Simulation summary

YPt3 on Si(111); r2SCAN with HSE06 band edges (remark: this method failed its lab check); n-type SBH: 0.35 eV; p-type SBH: 0.76 eV
Hf2Ga3 on c-BN(110); r2SCAN with HSE06 band edges (remark: this method failed its lab check); n-type SBH: 3.08 eV; p-type SBH: 2.70 eV